Simulation summary

compound, theory, remark, "atomic exchange rate per path, adatom with surface atom, at 25 °C [s⁻¹]", "atomic exchange rate per path, adatom with surface atom, at 100 °C [s⁻¹]", "atomic exchange rate per path, adatom with surface atom, at 250 °C [s⁻¹]", "atomic exchange rate per path, adatom with surface atom, at 400 °C [s⁻¹]"
a single Ru adatom on Mo(110) with Cr in a quarter of its top layer, transition-state theory on r²SCAN+rVV10 with PBEsol's prefactor, "not checked against measurements; the added element's arrangement is assumed; the prefactor is assumed, and may be tenfold off", 2.3e-24, 3.8e-17, 6.6e-09, 0.00024